Simulation summary

Ba2MgP2 (Ibam), at 300 K by r²SCAN+rVV10 → frequency below which heat is carried (50%) 37 cm-1, frequency below which heat is carried (90%) 161 cm-1
ZnCa<sub>3</sub>Ge<sub>5</sub>O<sub>14</sub> (P321), hole carriers by r²SCAN+SOC (remark: The holes are so heavy that they may hop rather than move in bands, which the calculation assumes) → Seebeck coefficient at 600 K (doping 1e+18 per cm³) 805 μV/K, Seebeck coefficient at 600 K (doping 1e+19 per cm³) 607 μV/K, Seebeck coefficient at 600 K (doping 1e+20 per cm³) 408 μV/K, Seebeck coefficient at 600 K (doping 1e+21 per cm³) 205 μV/K
Li<sub>2</sub>Cs<sub>2</sub>GeO<sub>4</sub> (P-1), mobile electrons by HSE06+SOC → Seebeck coefficient at 300 K (doping 1e+18 per cm³) -379 μV/K, Seebeck coefficient at 300 K (doping 1e+19 per cm³) -191 μV/K, Seebeck coefficient at 300 K (doping 1e+20 per cm³) -58 μV/K
Tl6TeO6 (R-3), at 300 K by DFT (r2SCAN) → lattice thermal conductivity within one 100 nm grain (a) 0.56 W/(m K), lattice thermal conductivity within one 100 nm grain (b) 0.56 W/(m K), lattice thermal conductivity within one 100 nm grain (c) 0.52 W/(m K)
Rb2PtTe2 (Immm) by HSE06+SOC → undoped Seebeck coefficient with scattering by density of states (900 K) -520 μV/K
ordered Cd<sub>0.5</sub>Zn<sub>0.5</sub>GeP<sub>2</sub> (I-4) by DFT (r2SCAN) → elastic constant (C11) 122 GPa, elastic constant (C12) 55.6 GPa, elastic constant (C13) 59.3 GPa, elastic constant (C33) 117 GPa, elastic constant (C44) 60.3 GPa, elastic constant (C66) 58.6 GPa
SrBa<sub>2</sub>TeO<sub>6</sub> (C2/m) by DFT (r2SCAN) → nearest neighbours (Te–O) 1.93 Å, nearest neighbours (Sr–O) 2.41 Å, nearest neighbours (Ba–O) 2.75 Å
Er2O2Se (P-3m1), holes by r²SCAN+SOC → highest power factor over relaxation time (300 K) 5.8 ×10¹⁰ W/(m K² s), highest power factor over relaxation time (600 K) 14 ×10¹⁰ W/(m K² s), highest power factor over relaxation time (900 K) 28 ×10¹⁰ W/(m K² s)